Q: What does DFT (PBEsol) give for perovskite (SrTiO3)_4 containing 3 substitutional Ba at Sr positions (lowest arrangement found, (001) film at +1% biaxial strain, space group Pmm2, pseudocubic axes a ≤ b, single domain at 0 K and fixed strain) (remark: the same calculation in r2SCAN+rVV10 missed its lab check; for one orientation of the dopants; the cell is polar, so this may be a frozen ferroelectric's response; omits the quantum motion that keeps real SrTiO3 non-polar)?
A: The cross-plane relative permittivity εr from the D–E chord between ±1 MV/cm is 172, the out-of-plane polarization change ΔP⊥ under an applied field of 1 MV/cm is 15.13 μC cm⁻² and the stored energy density at an out-of-plane field of 1 MV/cm is 5.47 J/cm³.

Q: What does r2SCAN+rVV10 with PBEsol's Born charges and ε∞ give for perovskite BaTiO3 with 1 Y for Ti and 1 Ta for Ti in 8 formula units (lowest arrangement found, stress-free, space group Cm, pseudocubic axes a ≤ b ≤ c, single domain at 0 K and fixed strain) (remark: this method missed its lab check; the cell is polar, so this may be a frozen ferroelectric's response)?
A: The secant permittivity along b between ±1 MV/cm is 71.3, the electric-field-induced polarisation at 1 MV/cm along the stiffer of +b and −b is 4.21 μC cm⁻², the charged energy density for a b-axis field of 1 MV/cm with the dielectrically stiffer polarity is 1.94 J/cm³, the ΔPb from 0 to 1 MV/cm (E ∥ b, softer sense) is 8.25 μC cm⁻² and the charged energy density for a b-axis field of 1 MV/cm with the dielectrically softer polarity is 4.10 J/cm³.

Task: estimate the DFT-LDA result for rock-salt MgO ((111) film at +1% biaxial strain, space group R-3m, pseudocubic axes a ≤ b ≤ c, single domain at 0 K and fixed strain) (remark: not checked against measurements; r2SCAN+rVV10 misses the rise in permittivity seen in real (Be,Mg)O films).
Answer: cross-plane relative permittivity εr from the D–E chord between ±1 MV/cm 9.82, out-of-plane polarization change ΔP⊥ under an applied field of 1 MV/cm 0.78 μC cm⁻² and stored energy density at an out-of-plane field of 1 MV/cm 0.39 J/cm³

Q: What does DFT (PBEsol) give for Ruddlesden-Popper-type Sr3Ti2O7 (monodomain I4/mmm phase under (001) epitaxial strain of -0.5%, referred to ideal Ruddlesden-Popper axes a ≤ b, fixed-strain response at 0 K) (remark: the same calculation in r2SCAN+rVV10 missed its lab check)?
A: The cross-plane relative permittivity εr from the D–E chord between ±1 MV/cm is 30.9, the out-of-plane polarization change ΔP⊥ under an applied field of 1 MV/cm is 2.65 μC cm⁻² and the stored energy density at an out-of-plane field of 1 MV/cm is 1.33 J/cm³.

Task: estimate the r2SCAN+rVV10 with PBEsol's Born charges and ε∞ result for a (111) superlattice of rock-salt MgO and BeO (4 and 2 cation planes in turn, stress-free, space group P1, pseudocubic axes a ≤ b ≤ c, single domain at 0 K and fixed strain) (remark: not checked against measurements; the rock-salt cell is partly reconstructed; functionals give different space groups; r2SCAN+rVV10 misses the rise in permittivity seen in real (Be,Mg)O films).
Answer: k value normal to the layers between fields of ±1 MV/cm 9.66, polarization induced by 1 MV/cm (normal to the layers, in the stiffer sense) 0.76 μC/cm², energy density stored at 1 MV/cm (normal to the layers, in the stiffer sense) 0.38 J/cm³, polarization induced by 1 MV/cm (normal to the layers, in the softer sense) 0.77 μC/cm² and energy density stored at 1 MV/cm (normal to the layers, in the softer sense) 0.38 J/cm³

Q: What does DFT (PBEsol) give for Ruddlesden-Popper Sr2TiO4 ((001) film at -0.5% biaxial strain, space group I4/mmm, the ideal Ruddlesden-Popper cell's axes a ≤ b, single domain at 0 K and fixed strain) (remark: the same calculation in r2SCAN+rVV10 missed its lab check)?
A: The cross-plane relative permittivity εr from the D–E chord between ±1 MV/cm is 20.5, the out-of-plane polarization change ΔP⊥ under an applied field of 1 MV/cm is 1.73 μC cm⁻² and the stored energy density at an out-of-plane field of 1 MV/cm is 0.87 J/cm³.

Q: What does DFT (PBEsol) give for a rutile TiO2 supercell (8 formula units) with 1 Si substituting for Ti (single-domain (001) film, 0% epitaxial strain, C2/m phase, parent rutile axes a ≤ b, T = 0 K, fixed strain) (remark: the same calculation in r2SCAN+rVV10 missed its lab check; undoped rutile TiO2 comes out much too soft)?
A: The cross-plane relative permittivity εr from the D–E chord between ±1 MV/cm is 137, the out-of-plane polarization change ΔP⊥ under an applied field of 1 MV/cm is 12.04 μC cm⁻² and the stored energy density at an out-of-plane field of 1 MV/cm is 5.73 J/cm³.

Q: What does r2SCAN+rVV10 with PBEsol's Born charges and ε∞ give for anatase-phase TiO2 with 1 Zn substituted for Ti and 1 O atom removed in a cell of 8 formula units (most stable configuration found, fully relaxed cell, monoclinic Cm, parent anatase axes with a ≤ b, monodomain, constant strain, T = 0 K) (remark: this method missed its lab check; the field probably drives it into or near another form; the cell is polar, so this may be a frozen ferroelectric's response)?
A: The secant permittivity along b between ±1 MV/cm is 70.6, the electric-field-induced polarisation at 1 MV/cm along the stiffer of +b and −b is 3.66 μC cm⁻², the charged energy density for a b-axis field of 1 MV/cm with the dielectrically stiffer polarity is 1.70 J/cm³, the ΔPb from 0 to 1 MV/cm (E ∥ b, softer sense) is 8.66 μC cm⁻² and the charged energy density for a b-axis field of 1 MV/cm with the dielectrically softer polarity is 4.77 J/cm³.

Task: estimate the DFT (PBEsol) result for anatase-phase TiO2 in which 1 Sc and 1 Ta replace Ti atoms in a cell of 8 formula units (lowest-energy configuration found, relaxed to zero stress, space group P-42m, parent anatase axes with a ≤ b, single domain at 0 K and constant strain) (remark: the same calculation in r2SCAN+rVV10 missed its lab check).
Answer: secant permittivity along b between ±1 MV/cm 84.2, ΔPb from 0 to 1 MV/cm (E ∥ b) 7.37 μC cm⁻² and stored energy density U under an electric field of 1 MV/cm along b 3.29 J/cm³

Task: estimate the DFT (PBEsol) result for a (110) superlattice of rutile TiO2 and GeO2 (2 and 2 cation planes in turn, stress-free, space group Pmma, the ideal rutile cell's axes a ≤ b, single domain at 0 K and fixed strain) (remark: the same calculation in r2SCAN+rVV10 missed its lab check; the soft mode is very sensitive to the pseudopotentials; undoped rutile TiO2 comes out much too soft).
Answer: k value normal to the layers between fields of ±1 MV/cm 29.9, field-induced out-of-plane polarization at 1 MV/cm 2.56 μC cm⁻² and stored energy density U at 1 MV/cm along the stacking direction 1.28 J/cm³

Q: What does r2SCAN+rVV10 with PBEsol's Born charges and ε∞ give for defective BaTiO3 in the perovskite structure with 2 H_int and 1 barium vacancy per 8-formula-unit cell (minimum-energy configuration among those sampled, fully optimized, P1 symmetry, a ≤ b ≤ c in pseudocubic notation, monodomain, clamped-cell response at 0 K) (remark: this method missed its lab check; the cell is polar, so this may be a frozen ferroelectric's response)?
A: The a-axis relative permittivity between −1 and +1 MV/cm is 76.9, the electric-field-induced polarisation at 1 MV/cm along the stiffer of the ±a directions is 5.95 μC cm⁻², the energy-storage density W at E = 1 MV/cm (E ∥ a, stiffer sense) is 2.63 J/cm³, the change in a-axis polarization from 0 to 1 MV/cm for the field polarity with the larger response is 7.49 μC cm⁻² and the capacitive energy density at an a-axis electric field of 1 MV/cm with the softer polarity is 3.32 J/cm³.

Task: estimate the DFT-LDA result for W-substituted SrTiO3 perovskite (1 W replacing Ti, 1 Sr vacancy, 4-f.u. cell) (minimum-energy configuration among those sampled, fully optimized, P1 symmetry, a ≤ b ≤ c in pseudocubic notation, monodomain, clamped-cell response at 0 K) (remark: the same calculation in r2SCAN+rVV10 missed its lab check; the cell is polar, so this may be a frozen ferroelectric's response; omits the quantum motion that keeps real SrTiO3 non-polar).
Answer: a-axis relative permittivity between −1 and +1 MV/cm 147, electric-field-induced polarisation at 1 MV/cm along the stiffer of the ±a directions 12.10 μC cm⁻², energy-storage density W at E = 1 MV/cm (E ∥ a, stiffer sense) 5.34 J/cm³, change in a-axis polarization from 0 to 1 MV/cm for the field polarity with the larger response 13.82 μC cm⁻² and capacitive energy density at an a-axis electric field of 1 MV/cm with the softer polarity 6.05 J/cm³

Q: What does r2SCAN+rVV10 with PBEsol's Born charges and ε∞ give for perovskite SrTiO3 ((110) film clamped to the lattice of BaSnO3, space group Cc, pseudocubic axes a ≤ b, single domain at 0 K and fixed strain) (remark: this method missed its lab check; the cell is polar, so this may be a frozen ferroelectric's response; omits the quantum motion that keeps real SrTiO3 non-polar)?
A: The cross-plane relative permittivity εr from the D–E chord between ±1 MV/cm is 39.5, the out-of-plane polarization change ΔP⊥ under an applied field of 1 MV/cm is 3.41 μC cm⁻² and the stored energy density at an out-of-plane field of 1 MV/cm is 1.72 J/cm³.

Q: What does DFT (PBEsol) give for Al-doped rutile TiO2 with 2 Al replacing Ti and 1 O vacancy per 16 formula units (most stable configuration found, (101)-oriented film coherently strained on SnO2, P1 symmetry, axes of the ideal rutile cell, monodomain, 0 K, fixed strain) (remark: the same calculation in r2SCAN+rVV10 missed its lab check; the rutile cell can't hold a distortion that may lower it; for one orientation of the dopants; the cell is polar, so this may be a frozen ferroelectric's response; undoped rutile TiO2 comes out much too soft)?
A: The cross-plane relative permittivity εr from the D–E chord between ±1 MV/cm is 82.5, the electric-field-induced polarisation at 1 MV/cm along the stiffer of the two film-normal directions is 7.05 μC cm⁻² and the out-of-plane energy storage density at 1 MV/cm (stiffer polarity) is 3.50 J/cm³.

Task: estimate the r2SCAN+rVV10 with PBEsol's Born charges and ε∞ result for rutile TiO2 with 1 Al for Ti and 1 Cl for O in 8 formula units (lowest arrangement found, stress-free, space group Cm, the ideal rutile cell's axes a ≤ b, single domain at 0 K and fixed strain) (remark: this method missed its lab check; the cell is polar, so this may be a frozen ferroelectric's response; undoped rutile TiO2 comes out much too soft).
Answer: differential permittivity along c averaged over fields from −1 to +1 MV/cm 79.2, polarization change ΔP from 0 to 1 MV/cm along the stiffer of the ±c directions 6.69 μC cm⁻², dielectric energy density at 1 MV/cm along the stiffer of the ±c directions 3.28 J/cm³, field-induced polarisation along c at 1 MV/cm, softer sense 7.16 μC cm⁻² and stored energy density at 1 MV/cm along c (softer field polarity) 3.56 J/cm³

Q: What does r2SCAN+rVV10 with PBEsol's Born charges and ε∞ give for Al-doped rutile TiO2 with 2 Al replacing Ti and 1 O vacancy per 8 formula units (lowest arrangement found, (110) film strained 50% of the way to the lattice of RuO2, space group Cm, the ideal rutile cell's axes a ≤ b, single domain at 0 K and fixed strain) (remark: this method missed its lab check; undoped rutile TiO2 comes out much too soft)?
A: The cross-plane relative permittivity εr from the D–E chord between ±1 MV/cm is 32.0, the electric-field-induced polarisation at 1 MV/cm along the stiffer of the two film-normal directions is 2.59 μC cm⁻² and the out-of-plane energy storage density at 1 MV/cm (stiffer polarity) is 1.27 J/cm³.